Calculated properties

vdW-DF-C09 run on HfIr2 in Cmmm finished: DOS near E_F (about ±0.2 eV) = 0.602 states/eV per atom
r2SCAN+SOC run on PPbTa in P4/nmm finished: DOS near E_F (about ±0.2 eV) = 0.406 states/eV per atom
PBEsol run on AlInNSb in P222_1 finished: DOS near E_F (about ±0.2 eV) = 0.469 states/eV per atom
vdW-DF3-opt2 run on MoSnW in I4/mmm finished: DOS near E_F (about ±0.2 eV) = 0.351 states/eV per atom
LDA run on CuFeS in P4/nmm finished: DOS near E_F (about ±0.2 eV) = 0.403 states/eV per atom
PBEsol run on ordered GaAs0.4Sb0.6 in R-3m finished: DOS near E_F (about ±0.2 eV) = 0.467 states/eV per atom
r2SCAN run on HfZnNi in I4mm finished: DOS near E_F (about ±0.2 eV) = 0.562 states/eV per atom, Fermi velocity averaged over the Fermi surface = 2.435 10⁵ m/s, Drude ħω_p (rms average over x, y and z) = 2.576 eV, basal-plane Drude plasma energy ħω_p = 2.669 eV, Drude plasma energy ħω_p along the c axis = 2.380 eV, directionally averaged resistivity–mean free path product = 20.98 10⁻¹⁶ Ω m²
r2SCAN run on AlC2MgTi4 in P-6m2 finished: DOS near E_F (about ±0.2 eV) = 0.537 states/eV per atom
PBEsol+SOC run on Al3Co4Ge in P4/mmm, -3% biaxial strain parallel to (001), zero out-of-plane strain finished: DOS near E_F (about ±0.2 eV) = 0.491 states/eV per atom, max. atomic spin moment m_s = 0.473 Bohr magnetons, largest single-atom μ_orb (magnitude) = 0.014 Bohr magnetons
AM05 run on Ga2Ni4TiY in P-6m2, in the unit cell of YScNi4Ga2 finished: DOS near E_F (about ±0.2 eV) = 0.766 states/eV per atom
OFR2 run on NaO3 in P21, +1% uniaxial strain along [001], other dimensions held finished: DOS near E_F (about ±0.2 eV) = 1.157 states/eV per atom
LDA run on SiPb in Ibam, on the lattice of SiSn (remark: doubtful) finished: DOS near E_F (about ±0.2 eV) = 0.482 states/eV per atom
BLYP run on C2HfMo in R3m finished: DOS near E_F (about ±0.2 eV) = 0.064 states/eV per atom
WC run on Cu3Pt4 in R3 finished: DOS near E_F (about ±0.2 eV) = 0.819 states/eV per atom
LDA run on AsCu3S4 in P-43m finished: DOS near E_F (about ±0.2 eV) = 0.317 states/eV per atom
r2SCAN+SOC run on AlBTa in Cmcm finished: DOS near E_F (about ±0.2 eV) = 0.314 states/eV per atom
r2SCAN+rVV10+SOC run on CuGaIrPt in F-43m finished: DOS near E_F (about ±0.2 eV) = 0.352 states/eV per atom, Fermi velocity averaged over the Fermi surface = 5.825 10⁵ m/s
HISS+SOC run on AgIrSc2 in P4/mmm finished: DOS near E_F (about ±0.2 eV) = 0.411 states/eV per atom, Fermi velocity averaged over the Fermi surface = 5.832 10⁵ m/s
r2SCAN run on Cu4PdSn in F-43m finished: DOS near E_F (about ±0.2 eV) = 0.474 states/eV per atom, Drude ħω_p (rms average over x, y and z) = 6.080 eV, directionally averaged resistivity–mean free path product = 9.151 10⁻¹⁶ Ω m²
r2SCAN run on Mo4ScTi in F-43m, in the unit cell of ScHfMo4 finished: DOS near E_F (about ±0.2 eV) = 0.787 states/eV per atom, Drude ħω_p (rms average over x, y and z) = 4.838 eV, directionally averaged resistivity–mean free path product = 10.51 10⁻¹⁶ Ω m²
optB88-vdW run on Sn2TaS3Te3 in P3m1 finished: DOS near E_F (about ±0.2 eV) = 0.617 states/eV per atom
LDA run on Cu3Ir4 in R3 finished: DOS near E_F (about ±0.2 eV) = 0.979 states/eV per atom
TM run on Ag5Pt in P4/mmm finished: DOS near E_F (about ±0.2 eV) = 0.331 states/eV per atom, relative total energy (P-62m phase taken as zero) = -4.07 meV per atom
PBEsol run on AuCsF6Rb in Cm, biaxially strained by +3% in the (010) plane (remark: doubtful: the average over energy may be far from the value at the Fermi level itself, and can even change the other way) finished: DOS near E_F (about ±0.2 eV) = 0.597 states/eV per atom
LDA run on Pb3PtSr in I4mm, at 5 GPa finished: DOS near E_F (about ±0.2 eV) = 0.304 states/eV per atom
BEEF-vdW run on Ta5NbC4 in P4/m, at 6 GPa finished: DOS near E_F (about ±0.2 eV) = 0.420 states/eV per atom
PBEsol run on As3B2Ga2N in Cm finished: DOS near E_F (about ±0.2 eV) = 0.099 states/eV per atom
LDA run on Nb3Co in Pm-3n finished: DOS near E_F (about ±0.2 eV) = 0.882 states/eV per atom
PBEsol run on Ca3Y in Pm-3m finished: DOS near E_F (about ±0.2 eV) = 2.068 states/eV per atom, Fermi velocity averaged over the Fermi surface = 1.948 10⁵ m/s, Drude ħω_p (rms average over x, y and z) = 3.117 eV, directionally averaged resistivity–mean free path product = 14.46 10⁻¹⁶ Ω m²
r2SCAN+rVV10 run on C2Sc3 in P-3m1, at 10 GPa finished: DOS near E_F (about ±0.2 eV) = 0.267 states/eV per atom
r2SCAN run on V6PtGa in Pm-3 (remark: doubtful) finished: DOS near E_F (about ±0.2 eV) = 1.158 states/eV per atom
r2SCAN run on AgNiSb2 in P-3m1 finished: DOS near E_F (about ±0.2 eV) = 0.331 states/eV per atom, Fermi velocity averaged over the Fermi surface = 7.747 10⁵ m/s, Drude ħω_p (rms average over x, y and z) = 5.572 eV, basal-plane Drude plasma energy ħω_p = 6.133 eV, Drude plasma energy ħω_p along the c axis = 4.234 eV, directionally averaged resistivity–mean free path product = 13.86 10⁻¹⁶ Ω m²